* SrSiO3 (Pm-3m), Sn substituting for Si, 1 in 8: DFT-HSE06 calculated largest eigenvalue gap in the neighborhood of the Fermi level 4.290 eV, calculated HOMO-LUMO energy gap ΔE$_{HL}$ 4.290 eV
* LiF$_{2}$H (P6$_{3}$/mmc), neutral H interstitial, 32-atom supercell: DFT-r2SCAN maximum host-atom displacement Δr$_{max}$ 0.111 Å
* Sn$_{2}$HfS$_{6}$ (P-31m), 2D sheet, 2L: DFT (LDA) calculated min. direct gap 0.839 eV
* (11-20) CuAgCo$_{2}$ surface (R-3m), film thickness 7.7 Å: DFT-r2SCAN electron work function 4.2 eV
* Zn$_{2}$La$_{2}$SiGe (C222$_{1}$): MACE-MPA-0 (machine-learned potential) E$_{f}$ -0.7 eV per atom
* Hf2SSe3 (P2/m): HISS+SOC CBM effective mass 0.48 m0
* (010) Cu$_{6}$NiPt surface (C2/m), film thickness 3.6 Å: SOGGA electron work function 4.9 eV
* CaAuAs (P31m), neutral Ca vacancy, 27-atom cell, from the pure elements: DFT-r2SCAN E$_{f}$ 3.6 eV
* V$_{2}$WTaS$_{8}$ (P3m1), neutral antisite W on the vanadium sublattice (site 2 of 2), 36-atom host supercell, chemical potentials taken from the elemental phases: r2SCAN+D3(BJ) (remark: doubtful: it includes the strain energy of another functional's geometry) E$_{f}$ 0.7 eV
* red lead (Pbam), Ge substituting for Pb (site 2 of 2), 1/12 substitution: DFT (LDA) ΔE$_{sub}$ 0.1 eV
* Y3Au2Ge4 (C2/m), (010) surface, 4.4 Å film: DFT (LDA) (remark: doubtful: it includes the strain energy of another functional's geometry) surface energy σ 1.2 J/m2
* Pt$_{2}$Sc$_{3}$ (P-3m1): DFT-PBEsol elastic constant C$_{33}$ 184.4 GPa, elastic constant C$_{44}$ 56.02 GPa, Poisson's ratio (Hill) 0.322, longitudinal wave velocity of the polycrystalline aggregate 4.563 km/s, polycrystalline shear wave velocity 2.338 km/s, θ$_{D}$^el 288.0 K
* SrRhGa (P4/nmm), (101) surface, 3.7 Å film: PBEsol+DMFT calculated electronic band gap 0.0 eV
* HgCd$_{2}$Te$_{3}$ (P3m1): HISS calculated largest eigenvalue gap in the neighborhood of the Fermi level 1.110 eV, calculated HOMO-LUMO energy gap ΔE$_{HL}$ 1.110 eV
* TiHf$_{2}$Mg$_{3}$N$_{6}$ (C2/m): DFT-PBEsol (remark: without LO-TO splitting) top zone-centre optical mode 677 1/cm
* SnInLa$_{3}$CaGe$_{4}$ (Pm): SevenNet-l3i5 (machine-learned potential) cell volume per atom 26 Å^3/atom
* tetragonal palladium sulfide, Cl substituting for S, 1/16 substitution: MACE-MPA-0 (machine-learned potential) ΔE$_{sub}$ 0.3 eV
* CoSb$_{2}$O$_{3}$Br$_{2}$ (P-1), 2D sheet, number of layers: 1: DFT-r2SCAN (remark: not the ground state) VBM depth below vacuum 5.7 eV
* Be$_{2}$CsI$_{5}$ (C2), neutral I-site vacancy (site 2 of 3), 32-atom supercell: DFT-PBEsol M$_{tot}$ per cell 1 μB
* MoPt2Si3 (Pmc21), neutral Pt vacancy (10-fold site), 24-atom cell, from the pure elements: DFT (LDA) (remark: doubtful: it includes the strain energy of another functional's geometry) E$_{f}$ 2.7 eV
* (110) Ca$_{2}$CdAsBi surface (Cmc2$_{1}$), film thickness 8.6 Å: HISS VBM depth below vacuum 3.4 eV
* In4Sb3Se (I-42m), neutral Se vacancy, 32-atom cell: r2SCAN+D3(BJ) N(E) within ~0.4 eV of E$_{F}$ 0.161 states/eV per atom
* AgW$_{4}$ (I4/m), Cu substituting for Ag, 1/5 substitution: DFT-PBEsol ΔE$_{sub}$ -0.6 eV
* W3ReS2Se6 (Pm), neutral Se vacancy (site 5 of 6), 24-atom cell, from the pure elements: DFT-HSE06 (remark: doubtful: it includes the strain energy of another functional's geometry) E$_{f}$ 1.8 eV
* NbMn2 (P63/mmc), (10-10) surface, 8.2 Å film: DFT (LDA) (remark: doubtful: it includes the strain energy of another functional's geometry) surface energy σ 3.7 J/m2
* K2AgVSe4 (Fddd): DFT-HSE06 calculated largest eigenvalue gap in the neighborhood of the Fermi level 1.970 eV, calculated HOMO-LUMO energy gap ΔE$_{HL}$ 1.970 eV
* (11-20) NbTa$_{2}$VC$_{4}$ surface (R3m), film thickness 6.2 Å: HISS N(E) within ~0.2 eV of E$_{F}$ 0.306 states/eV per atom
* InTeI (C2/m), neutral In vacancy, 36-atom cell: r2SCAN+D3(BJ) mean radial displacement of the defect's first coordination shell (positive outward) -0.479 Å, maximum host-atom displacement Δr$_{max}$ 1.430 Å
* RbO8 (P4/mmm): rVV10 N(E) within ~0.4 eV of E$_{F}$ 0.442 states/eV per atom
* BiTl$_{4}$Na$_{4}$Cs$_{4}$Sb$_{3}$ (R3m): PET-MAD-S 1.6 (machine-learned potential) elastic constant C$_{44}$ 8.29 GPa, highest zone-center phonon frequency of the computed cell 198.1 1/cm, mixing enthalpy with respect to R3m CsNaTlBi and R3m CsNaTlSb 0.021 meV atom⁻¹, Poisson's ratio (Hill) 0.283, longitudinal wave velocity of the polycrystalline aggregate 2.119 km/s, polycrystalline shear wave velocity 1.165 km/s
* Al$_{6}$Pd$_{5}$ (C2/m): DFT-HSE06 N(E) within ~0.4 eV of E$_{F}$ 0.253 states/eV per atom
* (010) Zn$_{3}$SSe$_{2}$ surface (Cc), film thickness 11.8 Å: DFT-HSE06 surface energy σ 0.4 J/m2